Calculated properties

PBEsol run on TlAsTe2 in R3m, (11-20) surface, 10.4 Å film finished: ionization energy = 4.6 eV
PBEsol run on CsPb2Cl5 in Immm, (100) surface, 6.5 Å film finished: ionization energy = 6.0 eV
r²SCAN+rVV10 run on Ag2HgGeSe2Te2 in Fmm2, (110) surface, 9.2 Å film finished: ionization energy = 5.4 eV
HISS run on RbK5P2 in P3m1, (11-20) surface, 8.5 Å film finished: ionization energy = 2.2 eV
r2SCAN run on (010) RbBr₂Cl surface in Cm, monoclinic, thickness t = 10.2 Å finished: ionization energy = 6.6 eV
r2SCAN run on (110) Y₂V₂O₇ surface in C2/m, monoclinic, thickness t = 16.0 Å finished: ionization energy = 3.3 eV
HSE12 run on MgGeN2 in P21/c, (001) surface, 8.3 Å film finished: ionization energy = 5.8 eV
LDA run on SnAu₂F₈ in P1̄, triclinic, isolated sheet, thickness of 2 layers finished: ionization energy = 8.8 eV
r2SCAN run on (100) Ca₄FeO₅ surface in I4/m, tetragonal, thickness t = 11.0 Å finished: ionization energy = 1.7 eV
BLYP run on (110) Ca₃Al₂Ge₄ surface in C2/m, monoclinic, thickness t = 3.8 Å finished: ionization energy = 2.6 eV
HISS run on (110) NiMoO₄ surface in Cmcm, orthorhombic, thickness t = 9.4 Å finished: ionization energy = 6.9 eV
r2SCAN run on (110) Gd₂Ge₂O₇ surface in C2/m, monoclinic, thickness t = 11.1 Å finished: ionization energy = 6.5 eV
HSE06 run on (110) SrCaZnAs₂ surface in Cmc2₁, orthorhombic, thickness t = 8.2 Å finished: ionization energy = 3.5 eV
HISS run on (100) Cd₄MnS₄Se surface in I4̄, tetragonal, thickness t = 13.8 Å finished: ionization energy = 6.5 eV
MS2 run on (100) KLi₂As surface in Pmmn, orthorhombic, thickness t = 8.9 Å finished: ionization energy = 3.6 eV
r²SCAN+D3(BJ)-ATM+SOC run on CaMgSbI in R3̄m, rhombohedral, isolated sheet, thickness of 2 layers finished: ionization energy = 5.2 eV